Computed values

[LC-ωPBE-D3(BJ)/SMD//B3LYP-D4] the aqueous cleavage of the Si-O bond of Si(OH)3-OH by HF2⁻ with NH4⁺, 3 further explicit waters, etchant at 1 mol/L, its parts already together, associative path (remark: this method missed its lab check; in ωB97M-V/SMD it lies below a neighboring minimum, so is no barrier from that side): Gibbs energy of the second transition state relative to the separated reactants (H transfer, 25 °C) = 36.7 kJ/mol
[ωB97M-V/SMD//B3LYP-D4] aqueous cleavage of the Si-P bond of SiH2(OH)-PH2 (a cluster model of phosphorus-doped silicon) by HF, associative attack at 1 molar etchant, with 3 more water molecules included explicitly (remark: this method missed its lab check; in ωB97M-V/SMD it lies below a neighboring minimum, so is no barrier from that side): Gibbs energy of the second transition state relative to the separated reactants (Si-P breaks and H transfer, 25 °C) = 53.4 kJ/mol
[ωB97M-V/C-PCM//B3LYP-D4] aqueous-phase scission of the silicon–oxygen bond in Si(OH)3-OSiH3 (a molecular model for SiO2) by HF, associative attack at 1 molar etchant, with 4 more water molecules included explicitly (remark: this method missed its lab check; in ωB97M-V/SMD it lies below a neighboring minimum, so is no barrier from that side): Gibbs energy of the second transition state relative to the separated reactants (H transfer, 25 °C) = 44.4 kJ/mol, Gibbs energy of the third transition state relative to the separated reactants (Si-O breaks, 25 °C) = 40.2 kJ/mol
[PBE0-D3(BJ)/SMD//B3LYP-D4] the aqueous cleavage of the Si-O bond of Si(OH)2F-OSiH3 (a cluster model of SiO2) by water (helped by H2PO4⁻), 3 further explicit waters, etchant at 1 mol/L, associative path (remark: this method missed its lab check; in ωB97M-V/SMD it lies below a neighboring minimum, so is no barrier from that side): Gibbs energy of the second transition state relative to the separated reactants (H transfer, 25 °C) = 26.2 kJ/mol
[PBE0-D3(BJ)/SMD//B3LYP-D4] the aqueous cleavage of the Si-O bond of SiF2-O in the ring SiF2O(SiH2O)4 (a cluster model of SiO2) by water, 3 further explicit waters, in pure water, associative path (remark: this method missed its lab check; in ωB97M-V/SMD it lies below a neighboring minimum, so is no barrier from that side): Gibbs energy of the second transition state relative to the separated reactants (H transfer, 25 °C) = 17.9 kJ/mol, Gibbs energy of the third transition state relative to the separated reactants (H transfer, 25 °C) = 36.2 kJ/mol, Gibbs energy of the fourth transition state relative to the separated reactants (Si-O breaks, 25 °C) = 42.7 kJ/mol
[ωB97M-V/C-PCM//B3LYP-D4] acid hydrolysis of the Si–O bond in the SiO2 cluster model Si(OH)3-OSi(OH)3 by aqueous H3O⁺, associative attack at 1 molar etchant, with 4 more water molecules included explicitly (remark: this method missed its lab check; in ωB97M-V/SMD it lies below a neighboring minimum, so is no barrier from that side; probably too high, as the hydronium must stay beside the bond): Gibbs energy of the second transition state relative to the separated reactants (H transfer, 25 °C) = 71.4 kJ/mol
[LC-ωPBE-D3(BJ)/SMD//B3LYP-D4] the aqueous cleavage of the Si-O bond of SiH2(OH)-OSiH3 (a cluster model of hydrogen silsesquioxane) by HF with H3O⁺, 3 further explicit waters, etchant at 1 mol/L, its parts already together, associative path (remark: this method missed its lab check; in ωB97M-V/SMD it lies below a neighboring minimum, so is no barrier from that side): Gibbs energy of the second transition state relative to the separated reactants (H transfer, 25 °C) = 38.6 kJ/mol, Gibbs energy of the third transition state relative to the separated reactants (H transfer, 25 °C) = 44.6 kJ/mol, Gibbs energy of the fourth transition state relative to the separated reactants (Si-O breaks, 25 °C) = 29.8 kJ/mol
[r2SCAN-D4/SMD//B3LYP-D4] aqueous cleavage of the Si-Si bond of Si(OH)-Si at a corner of a ten-atom cage cut from silicon and capped with H, as on a (111) face (a cluster model of silicon) by F⁻, associative attack at 1 molar etchant, with 3 more water molecules included explicitly (remark: this method missed its lab check; no saddle was found, so a constrained structure stands in for it): Gibbs energy of the second transition state relative to the separated reactants (Si-Si breaks, 25 °C) = 58.1 kJ/mol